Calculated properties

dielectric-dependent range-separated hybrid r2SCAN predicts that the W adatom on freestanding monolayer 2H-WS2 under 4% biaxial tensile strain (remark: a further charge may be stable) has a favoured charge state q for EF in the middle of the gap of 0.00 e, a maximum stable defect charge q_max of 1 e and a lowest stable charge state of -1 e.

dielectric-dependent range-separated hybrid r2SCAN predicts that OH on S's site in free-standing monolayer SnS (puckered) has a favoured charge state q for EF in the middle of the gap of 1 e, a maximum stable defect charge q_max of 1 e and a lowest stable charge state of -1 e.

DFT-HSE06 gives S on As's site in free-standing monolayer arsenene (buckled honeycomb) a favoured charge state q for EF in the middle of the gap of 0.00 e, a maximum stable defect charge q_max of 1 e and a lowest stable charge state of -1 e.

DFT-HSE06 gives an interstitial Ru atom in rhombohedral antimony tritelluride (with the pure elements as reservoirs) (remark: an unsure finite-size correction; a lower state may be missing; a hybrid suits this metal reservoir poorly; not checked against measurements) a favored charge state for the Fermi level at the gap center of 1 e.